DFT results

With r2SCAN, we obtain for Sn2Cu2Y (space group P21/m) a shortest Cu–Sn bond length of 2.50 Å and a shortest Y–Cu bond length of 3.05 Å.

Calculations on Ni4YSi (space group Cmmm) with r2SCAN yield a shortest Ni–Si bond length of 2.34 Å and a shortest Y–Ni bond length of 2.77 Å.

With r2SCAN, we obtain for Cr12BP3 (space group P1) a shortest Cr–B bond length of 2.18 Å and a shortest Cr–P bond length of 2.30 Å.

Calculations on NaMo2O13P3 (space group P21/c) with r2SCAN+U yield a shortest P–O bond length of 1.50 Å, a shortest Mo–O bond length of 1.67 Å and a shortest Na–O bond length of 2.35 Å.

With r2SCAN, we obtain for RhIrZn4Si2 (space group P-6m2) a shortest Ir–Si bond length of 2.33 Å, a shortest Rh–Si bond length of 2.33 Å and a smallest zinc–zinc separation d_min of 2.63 Å.

With r2SCAN, we obtain for Rh6ZnAs4 (space group P-6m2) a shortest Rh–As bond length of 2.37 Å and a shortest Rh–Zn bond length of 2.91 Å.

With r2SCAN+rVV10, we obtain for YH2Br (space group P-3m1) a shortest Y–H bond length of 2.17 Å and a shortest Y–Br bond length of 2.90 Å.

Calculations on Ag3SeF (space group R3) with r2SCAN yield a shortest Ag–F bond length of 2.28 Å and a shortest Ag–Se bond length of 2.61 Å.